AuGa3Sm (I4mm) by r2SCAN, from the optical spectrum -> Drude plasma frequency 4.42 eV
CsPd2Sb (Pmmn) by r2SCAN+rVV10, from the optical spectrum -> Drude plasma frequency 3.79 eV
BSi3Ti5 (P6_3/mcm) by r2SCAN, from the optical spectrum -> Drude plasma frequency 3.02 eV
CuGeSc (P-62m) by r2SCAN, from the optical spectrum -> Drude plasma frequency 1.83 eV
AlB6V2 (P6/mmm) by r2SCAN, from the optical spectrum -> Drude plasma frequency 4.43 eV
Ag3SbTe4 (C2/m) by r2SCAN+rVV10, from the optical spectrum -> Drude plasma frequency 4.10 eV
Ag5Si2 (Cmcm) by r2SCAN, from the optical spectrum -> Drude plasma frequency 6.37 eV
Al6La2Zn3 (P-62m) by r2SCAN, from the optical spectrum -> Drude plasma frequency 3.43 eV